HSE06 on r2SCAN+rVV10 geometries gives vacancy-compensated Gd-doped Pca2₁ HfO2, Gd on 6.25% of cation sites and vacancies on 1.56% of O sites (uniform switching with polar-spacer interchange, (001) film, ε_biax = +2%, one quasirandom Hf30Gd2O63 cell) (remark: not checked against measurements; the path passes a structure below both polar states; probably an upper bound; may be too low, as this method's own top may lie elsewhere) a switching barrier of 8.9 meV per formula unit.
r2SCAN predicts that tetragonal (P42/nmc) HfO2 with S on 3.12% of the anion sites (stress-free, Hf32O62S2 cell) (remark: not checked against measurements; the tetragonal cell is distorted, and is tetragonal only on average) has a calculated band gap (counting any defect levels) of 3.95 eV.
r2SCAN (VASP) gives Bi substituting for Ag at the (111) coherent twin boundary in Ag (Fm-3m, #225) (with respect to the same site in the bulk) (remark: not checked against measurements) a site energy (0.0 Å from the fault's middle, in hexagonal stacking) of -0.028 eV, a site energy (2.4 Å from the fault's middle, in cubic stacking) of -0.016 eV and a site energy (4.8 Å from the fault's middle, in cubic stacking) of -0.001 eV.
PBEsol ΔSCF on r2SCAN+rVV10 geometries predicts that a surface F atom (bonded to Ga, and to Hf of the adsorbate; 0.2 Å above the adsorbate-free surface's top heavy atom; one of 2 alike) beside reacted Hf(NMe2)4 (turned into C8H25HfN4 (with H from the slab, on F)) on GaN(10-10), with one F on each top Ga and one H on each top N (adsorbed at an areal density of 1.01/nm²) (remark: its lab check passed, but had no case like this; other products may be lower) has a core-level F 1s binding energy (from the vacuum level of the adsorbate-free surface, calibrated to one measured line) of 691.70 eV.
harmonic transition-state theory on r2SCAN+rVV10//rev-vdW-DF2 predicts that the elementary step CH3CH2I* → C2H5* + I* on O-covered Mo(110) with 10.7 preadsorbed O atoms per nm² (surface cell area 1.12 nm²) (remark: the same calculation in rev-vdW-DF2 missed its lab check on clean surfaces' barriers; the layer has a lower arrangement that the search missed; the barrier may be too high, as the path starts above the reactants' lowest state; the layer rearranges into a higher form than its reference, and a lower one may exist; any barrier to entering the layer is left out) has a log10 of the reaction probability per collision from the gas (300 °C, if the layer doesn't block it) of 0.0.
HSE06 ΔSCF on r2SCAN+rVV10 geometries predicts that an O atom (in C5H8O2; bonded to C, and to Si of the surface; accepting an H bond from O) of reacted acetylacetone (enol) (turned into C6H11O2 (with CH3 from the slab, on Si)) on amorphous SiO2 with 2.1 OSiMe3 and 2.1 OH per nm² (coverage 0.69 per nm²) (remark: not checked against measurements; one small patch, and a learned potential made the glass; the surface is metastable, as it has a lower form; other products may be lower) has a core-level O 1s binding-energy shift (relative to O bonded to C in gaseous Hacac) of -0.58 eV.
rev-vdW-DF2 + harmonic transition-state theory gives inward diffusion of H at the ferromagnetic Co(0001) surface (the most weakly bound atom of an adsorbed layer of 14.7 H atoms/nm² (7 per cell), with the others left on the surface, from its most stable site up to 2.15 Å deep to that 2.15 to 4.3 Å deep, no tunneling) (remark: not checked against measurements) a log10 of the rate constant in s⁻¹ (200 °C) of 6.7, a log10 of the rate constant in s⁻¹ (300 °C) of 7.8 and a log10 of the rate constant in s⁻¹ (400 °C) of 8.6.
HSE06 on r2SCAN geometries predicts that an O atom (bonded to 3 Ga; 2.56 Å from the defect) at an O vacancy holding one H (charge -1; as H on metal; the missing O was bonded to 1 In and 2 Ga; nearest metals Ga at 1.6 Å, Ga at 2.0 Å, In at 2.2 Å, Ga at 3.3 Å and Ga at 3.3 Å) in amorphous In-Ga oxide (In:Ga = 1:5) (remark: such values missed their lab check; a learned potential made the glass; metals trap two of the electrons, and in HSE06 such forms are almost never as stable as charge +1) has a quadrupole coupling C_Q of ¹⁷O of 5.03 MHz.
optB88-vdW//rev-vdW-DF2 predicts that the reaction CH3C(CH2)C(CH3)CH3* → dmbd* + H* on Al/Ru-terminated RuAl(110) (dmbd: 2,3-dimethylbutadiene) (remark: the same calculation in rev-vdW-DF2 missed its lab check) has an activation barrier from the adsorbed reactant of 0.15 eV.
r2SCAN gives interstitial F in Ti2CN (I41/amd) (F takes a site of N and pushes that atom out, under 1 bar each of HF and H2, if no compound forms) (remark: not checked against measurements; the lowest interstitial has a host atom off its site, which may take a high barrier to reach; in the undisturbed crystal it would dissolve less, bind to vacancies much more strongly and perhaps move faster) a log10 of the solubility in F atoms per host atom (100 °C) of -56.2, a log10 of the solubility in F atoms per host atom (400 °C) of -33.1 and a log10 of the solubility in F atoms per host atom (800 °C) of -22.3.
LDA on r2SCAN+rVV10 geometries predicts that a shorted capacitor of wurtzite Al0.67Sc0.33N (0001) between Ti-ended TiN(111) electrodes (8 cation planes thick, ordered alloy with zigzag chains of the rarer cation, rock-salt TiN strained to fit the film, abrupt single-domain model, with Sc in place of all the outermost cations at its top interface) (remark: not checked against measurements; the electrode is strained by up to 5.6%) has an energy difference between the polarities (polarized up minus down) of 0.43 J/m².
r2SCAN + T-matrix and Boltzmann transport gives the Ag_{Al} defect in AlN (1 × 10^20 defects per cm^3, each with charge +1 and 3 unpaired electrons, no scattering by free carriers, mean over crystal directions) (remark: this method missed its lab check on dopants that give free carriers; the defect's scattering is probably a little low; leaves out scattering by the defect's spin or reorientation) a lattice thermal conductivity at 300 K (free paths limited by boundaries to 20 nm) of 27.8 W/(m K), a lattice thermal conductivity at 300 K (free paths limited by boundaries to 100 nm) of 55.0 W/(m K) and a lattice thermal conductivity at 300 K (free paths limited by boundaries to 1000 nm) of 82.2 W/(m K).
r2SCAN gives an O atom (bonded to 1 Ga and 3 Zn; 3.50 Å from the defect) at an O vacancy (charge +2; the missing O was bonded to 2 Ga and 1 Zn; nearest metals Ga at 2.0 Å, Ga at 2.1 Å, Zn at 2.5 Å, Ga at 3.3 Å and Ga at 3.4 Å) in amorphous Ga-Zn oxide (Ga:Zn = 1:1) (remark: not checked against measurements; a learned potential made the glass; without the cell's charged background, about 0.2 eV higher per unit of positive charge; with the core hole its sign may differ) an initial-state O 1s binding-energy shift (relative to its element's mean in the defect-free film) of 0.94 eV and an initial-state O 1s binding-energy shift (relative to the same atom without the defect) of 0.36 eV.
TASK predicts that a Ga-site vacancy close to the Al2SiO5/GaN(0001) interface (GaN (0001) Ga-face against Al2SiO5, interface 1, 0.8 Å into GaN, site bonded to 3 N + 1 O) (remark: one site in one model; shallow levels aren't counted; the defect moves or rebonds away from this site; includes a wider rearrangement of the stack) has a stable charge with the Fermi level at the VBM of GaN of 3 e and a stable charge with the Fermi level at the CBM of GaN of -3 e.
HSE06-D3(BJ)//r2SCAN+rVV10 predicts that the reaction Y* + pyridine(g) → Y(py)* (py = pyridine) at a top Y atom (originally bonded to 3 O and 3 F) on fluorine-terminated bixbyite-type Y2O3(111) with a F surface density of 3.1 nm⁻² (1.94 nm² surface cell) (remark: not checked against measurements; a state may be metastable) has a reaction energy of the ligand's uptake of -0.76 eV.
HSE06-D3(BJ)//r2SCAN+rVV10 predicts that the etch step (*Si)(*SiH)2Si(NH2) + HF(g) → (*Si)(*SiH)SiF(NH2) + *SiH2 (HF breaking the Si-Si chain bond) on Si(110):H (1 H per top Si) (1.25 nm² surface cell) (remark: not checked against measurements) has an adsorption energy before reaction (negative if bound) of -0.51 eV, a reaction energy (from the separated reactants to the product) of 0.04 eV and a reaction energy (from the separated reactants to the product, at the best site found) of -0.01 eV.